Calculated properties

(101) surface of α-cristobalite SiO2 with 4.9 Q³ silanols/nm², band of the O-H stretch of weakly hydrogen-bonded OH bonded to Si (the higher in wavenumber of 2 such; one mode per cell) at the reacting site before the step O-Hf(C5H5)2Cl* + H2O → O-Hf(C5H5)2(OH)* + HCl (earlier: HfCp2Cl2 binds at O-H and loses Cl as HCl), 1.6 nm² cell; r²SCAN+rVV10 (remark: such values missed their lab check in r2SCAN+rVV10; rough for a hydrogen-bonded group); anharmonic frequency (Morse estimate): 3524 cm^-1